DFT results

Formula & Space group & System & Method & Computed E$_{LUMO}$ − E$_{HOMO}$ [eV] & Total spin magnetic moment of the cell [Bohr magnetons] & Highest spin magnetic moment among all atomic sites [Bohr magnetons] \\
\hline
HfV2WO10 & P4 & neutral O vacancy (next to 1 V), 28-atom cell & DD-RSH-CAM & 3.938 & 2 & 0.791 \\